DFT results

With HSE06 ΔSCF on r²SCAN geometries, we obtain for Si substituting for B in h-BN (space group P6₃/mmc) (at the measured lattice, charge +1, atom: B with 3 N at 1.43 to 1.53 Å, 2.7 Å from the defect) (remark: such values missed their lab check, which had only other elements) a B 1s binding energy shift with respect to the pristine bulk of 1.63 eV.
With PBEsol ΔSCF on r²SCAN geometries, we obtain for the vacancy–B complex (V_N–B_Si) in beta-Si₃N₄ (charge 0, on the N site with 3 Si at 1.73 Å, atom: B with 3 N at 1.47 to 1.50 Å, part of the defect) (remark: such values missed their lab check, which had only other elements) a ΔEB(B 1s) relative to B_Si (q = -1) of 0.42 eV.
Calculations on B on Si's site next to P on Si's site in Si2N2O (space group Cmc21) (charge 0, atom: B with 3 N at 1.48 to 1.49 Å, part of the defect) with HSE06 ΔSCF on r²SCAN geometries (remark: such values missed their lab check, which had only other elements) yield a ΔEB(B 1s) relative to B_Si (q = -1) of 0.36 eV.
Calculations on B on C's site in 4H-SiC (space group P63mc) (4H polytype, charge -1, on the C site with 4 Si at 1.89 Å, atom: B with 4 Si at 1.91 Å, part of the defect) with HSE06 ΔSCF on r²SCAN geometries (remark: such values missed their lab check, which had only other elements) yield a ΔEB(B 1s) relative to B_Si (q = -1) of -4.02 eV.